When interstitial O in amorphous InGaZnO4 (cooled at 270 K/ps) (charge 0, as a peroxide ion, with O bonded to Zn at 1.91 Å, Ga at 2.05 Å, and O bonded to Ga at 1.98 Å, Zn at 1.99 Å) is calculated with r²SCAN (remark: a learned potential made the glass), the O–O bond length is 1.501 Å, the highest harmonic vibrational frequency of the defect atoms (host fixed) is 849 cm-1 and the mean QTAIM charge of those O atoms is -0.70 e.